Calculated properties

AlGaS₄Zn (I4̄, No. 82) was studied in r²SCAN with the gap of HSE06, with independent particles, where its film's extinction coefficient k at 193 nm equals 1.42 and its film's refractive index n at 193 nm equals 3.07.

Within r²SCAN with the gap of HSE06, with independent particles, AuO (P2₁/c, No. 14) is found to have a film's extinction coefficient k at 193 nm of 1.32 and a film's refractive index n at 193 nm of 2.12.

CdN₄WZn₂ (Pmn2₁, No. 31) was studied in r²SCAN with the gap of HSE06, with independent particles, where its film's extinction coefficient k at 193 nm equals 1.35 and its film's refractive index n at 193 nm equals 2.68.

Ba4CaTiNb2O12 (Cm) was studied in r²SCAN with the gap of HSE06, with independent particles, where its film's extinction coefficient k at 193 nm equals 1.24 and its film's refractive index n at 193 nm equals 2.27.

As₂Cl₂Zn (R3̄m, No. 166) was studied in r²SCAN with the gap of HSE06, with independent particles, where its film's extinction coefficient k at 193 nm equals 1.26 and its film's refractive index n at 193 nm equals 2.16.

Within r²SCAN with the gap of HSE06, with independent particles, Bi₂Te₃ (R3̄m, No. 166) is found to have a film's extinction coefficient k at 193 nm of 1.01 and a film's refractive index n at 193 nm of 1.30.

Within r²SCAN with the gap of HSE06, with independent particles, Cl₂Gd₂O₄TeY₂ (I4/mmm, No. 139) is found to have a film's extinction coefficient k at 193 nm of 1.04 and a film's refractive index n at 193 nm of 2.52.

B2 IrAl (Pm-3m) was studied in r²SCAN, with independent particles, where its film's extinction coefficient k at 193 nm equals 1.13, its film's refractive index n at 193 nm equals 2.41 and its thickness for an optical density of 3 at 193 nm equals 91 nm.

WAlB (Cmcm) was studied in r²SCAN+rVV10, with independent particles, where its film's extinction coefficient k at 193 nm equals 2.83, its film's refractive index n at 193 nm equals 2.22 and its thickness for an optical density of 3 at 193 nm equals 36 nm.

Within r²SCAN, with independent particles, CuNbSi (Pnma, No. 62) is found to have a film's extinction coefficient k at 193 nm of 2.46, a film's refractive index n at 193 nm of 2.04 and a thickness for an optical density of 3 at 193 nm of 43 nm.

FeIr₅ (Cmmm, No. 65) was studied in r²SCAN, with independent particles, where its film's extinction coefficient k at 193 nm equals 2.00 and its film's refractive index n at 193 nm equals 0.98.

Within r²SCAN with the gap of HSE06, with independent particles, MgS₂ (Pa3̄, No. 205) is found to have a film's extinction coefficient k at 193 nm of 0.29 and a film's refractive index n at 193 nm of 3.41.

HfSbTa₂ (P4₂/mmc, No. 131) was studied in r²SCAN+rVV10, with independent particles, where its film's extinction coefficient k at 193 nm equals 2.17, its film's refractive index n at 193 nm equals 1.89 and its thickness for an optical density of 3 at 193 nm equals 49 nm.

SrGa2O4 (P21/c) was studied in r²SCAN with the gap of HSE06, with independent particles, where its film's extinction coefficient k at 193 nm equals 0.27 and its film's refractive index n at 193 nm equals 2.00.

Co₂Fe₄Se₅Te (P6̄m2, No. 187) was studied in r²SCAN, with independent particles, where its film's extinction coefficient k at 193 nm equals 1.81 and its film's refractive index n at 193 nm equals 1.91.

Within r²SCAN with the gap of HSE06, with independent particles, Ca₂MgN₄OZn₄ (P2₁/m, No. 11) is found to have a film's extinction coefficient k at 193 nm of 1.24 and a film's refractive index n at 193 nm of 2.36.